According to r2SCAN, trigonal Pt3 Zn2 Zr1 (P3̄m1, No. 164) has an electric field gradient Vzz at Zr of -4.55 ×10²¹ V/m², a quadrupole asymmetry parameter for zirconium of 0.00, a magnitude of the Zr quadrupole coupling constant of 19.4 MHz and a frequency of the uppermost Zr NQR line of 5.81 MHz.
According to r2SCAN, cubic Ag1 Co4 Zr1 (F4̄3m, No. 216) has a volume scaling exponent of the magnetic moment of 1.02 and a bulk modulus B of 166 GPa.
According to r2SCAN, tetragonal Nb1 Pt2 Zn1 (P4/mmm, No. 123) has a real permittivity ε′ at 633 nm of -1.1 and an imaginary part of the dielectric function at 633 nm of 24.
According to r2SCAN, orthorhombic Ge1 Sb2 Sc5 (Pnma, No. 62) has a calculated bandgap of 0.00 eV.
According to r2SCAN, hexagonal Ag1 Er1 Ge1 (P6̄2m, No. 189) has a shear modulus μ of 58.9 GPa, a Young modulus of 147 GPa, a Poisson ratio of 0.24, a crystallographic density Dx of 9.60 g/cm3, a bulk modulus B of 95.4 GPa and an A^U of 0.06.
At the r2SCAN level, orthorhombic Cu2 Fe1 Ge1 S4 (Pmn2₁, No. 31) shows a per-atom electron population of the occupied Ge(4p) states of 2.2, a per-atom electron population of the occupied S(3p) states of 4.8 and an occupied S 3p band center relative to the valence band maximum of -4.25 eV.
At the r2SCAN level, monoclinic Co2 Sc2 Zr3 (C2/m, No. 12) shows a bulk modulus B of 89 GPa.
At the r2SCAN+U level, Mn7SiO12 (I41/acd) shows a bulk modulus B of 183 GPa.
According to r2SCAN+U+rVV10, rhombohedral Br3 Ni1 (R3̄, No. 148) has a free-carrier plasma frequency of 1.51 eV, a root-mean-square Fermi velocity of 1.53 ×10⁵ m/s, a figure of merit ρ0λ of 36.2 ×10⁻¹⁶ Ω m², a lowest Drude plasma frequency of 0.67 eV, a maximum plasma frequency of 1.79 eV and a ρ × λ (best axis) of 26.7 ×10⁻¹⁶ Ω m².
According to r2SCAN, cubic Ir1 Mn1 Ru1 Ta1 (F4̄3m, No. 216) has a ΔHf of -0.56 eV/atom.
According to r2SCAN+rVV10, trigonal Br6 In1 K1 Th1 (P3̄1c, No. 163) has a per-atom electron population of the occupied Th(5f) states of 0.6, an occupied Th 5f band center relative to the valence band maximum of -1.78 eV, a per-atom electron population of the occupied Br(4p) states of 5.4 and an occupied Br 4p band center relative to the valence band maximum of -2.09 eV.
According to r2SCAN+rVV10, monoclinic Br2 Cs8 O3 (C2/m, No. 12) has a splitting of the top two valence bands of 0.00 eV.
At the r2SCAN+rVV10 shifted to the HSE06 gap level, monoclinic Au1 Br4 Hg1 (C2/c, No. 15) shows a long-wavelength refractive index of 2.45, an optical permittivity ε_opt of 6.00, an index of refraction at 589 nm of 2.28, an optical birefringence (λ → ∞) of 0.760, a birefringence (λ = 589 nm) of 0.471 and a photon energy at which the direct absorption coefficient reaches 1 μm⁻¹ of 1.45 eV.
At the r2SCAN level, cubic N4 Ti3 V1 (Pm3̄m, No. 221) shows a mean Bader charge on titanium atoms of 1.87 e, a mean Bader charge on vanadium atoms of 1.59 e and a mean Bader charge on nitrogen atoms of -1.80 e.
At the r2SCAN+rVV10 level, monoclinic Sb3 Se4 (C2/m, No. 12) shows an unscreened Drude plasma frequency ħω_p of 2.25 eV, a smallest principal Drude plasma energy ħω_p of 0.92 eV, a lowest plasmon energy of 18.01 eV, a solar absorptance αs (opaque) of 42 %, a light transmittance τv of a 10 nm layer of 15 % and a width of the hyperbolic frequency range of 0.03 eV.
At the r2SCAN+rVV10 level, orthorhombic Ga4 Na1 Nd1 Se8 (Fddd, No. 70) (remark: 4f levels left out) shows a calculated bandgap of 1.82 eV.
According to r2SCAN+rVV10, monoclinic Br3 La1 N1 Sm1 (C2/m, No. 12) has an electric field gradient Vzz at La of -10.3 ×10²¹ V/m², a quadrupole asymmetry parameter for lanthanum of 0.91, a magnitude of the La quadrupole coupling constant of 51.4 MHz, a frequency of the uppermost La NQR line of 10.0 MHz, an electric field gradient Vzz at N of 1.50 ×10²¹ V/m² and a quadrupole asymmetry parameter for nitrogen of 0.08.
At the r2SCAN+U level, triclinic Bi2 O24 P6 V3 (P1, No. 1) shows a per-atom electron population of the occupied P(3p) states of 1.0, an occupied P 3p band center relative to the valence band maximum of -6.19 eV, a per-atom electron population of the occupied O(2p) states of 5.0 and an occupied O 2p band center relative to the valence band maximum of -4.03 eV.
According to r2SCAN+rVV10, rhombohedral Se3 Te4 Y8 Zn1 (R3̄m, No. 166) has an imaginary part of the interband dielectric function at 3 eV of 4.8 and an imaginary part of the interband dielectric function at 5 eV of 8.1.
According to r2SCAN, Sc12Co6In (Im-3) has a shear modulus μ of 41.5 GPa, a Young modulus of 105 GPa, a Poisson ratio of 0.27, a crystallographic density Dx of 4.60 g/cm3, a bulk modulus B of 74.7 GPa and an A^U of 0.00.
According to r2SCAN, cubic Ag1 Bi1 Cu4 (F4̄3m, No. 216) has a wavelength at the reflectance minimum of 460 nm and a reflectivity at the dip of 55 %.
At the r2SCAN shifted to the HSE06 gap level, KTbCu2F8 (I422) (remark: 4f levels left out) shows a photon energy at which the direct absorption coefficient reaches 1 μm⁻¹ of 5.64 eV, a calculated energy difference ΔE (absorption onset minus band gap) of 0.06 eV, a photon energy at which the direct absorption coefficient reaches 10 μm⁻¹ of 5.79 eV, an α at 589 nm (direct transitions only) of 0.00 per μm and a theoretical maximum power conversion efficiency of a 0.5 μm thick solar cell from direct absorption of 0.0 %.
At the r2SCAN+rVV10 level, C11H15BO3 (P-1) shows a per-atom electron population of the occupied C(2p) states of 2.9, an occupied C 2p band center relative to the valence band maximum of -4.45 eV, a per-atom electron population of the occupied H(1s) states of 0.7, an occupied H 1s band center relative to the valence band maximum of -5.33 eV, a per-atom electron population of the occupied B(2p) states of 1.3 and an occupied B 2p band center relative to the valence band maximum of -5.11 eV.
At the r2SCAN level, tetragonal Ba2 Ir4 Sb1 Sn3 (P4̄m2, No. 115) shows an electric field gradient Vzz at Ba of 2.46 ×10²¹ V/m², a quadrupole asymmetry parameter for barium of 0.29, a magnitude of the Ba quadrupole coupling constant of 14.0 MHz, a frequency of the uppermost Ba NQR line of 7.12 MHz, an electric field gradient Vzz at Sb of -13.1 ×10²¹ V/m² and a quadrupole asymmetry parameter for antimony of 0.00.